r²SCAN+U+rVV10 run on LiVF6 (P21) finished: shear modulus = 9 GPa, Young's modulus = 23 GPa
r²SCAN+U run on (0 0 1) orthorhombic FeLaO3 surface finished: surface energy = 1.26 J/m2
r²SCAN+rVV10 run on BaBi6Sr (P4/mmm) finished: density = 9.42 g/cm³, energy above competing phases = 45 meV/atom, cohesive energy = 2.95 eV/atom, states at Fermi level = 0.48 per eV per atom
r²SCAN run on TiTaC2 (R-3m) finished: volume = 10.6 Å³/atom
r²SCAN run on BO3Sc (Pnma) finished: computed band gap = 4.52 eV
r²SCAN run on (1 1 1) AlCaO4Rh surface (Pnma) finished: surface energy = 1.57 J/m2
r²SCAN run on BiHfPb (Fddd) finished: formation energy = -0.10 eV/atom
HSE06 run on CaTe (P63/mmc) finished: computed least direct gap = 3.19 eV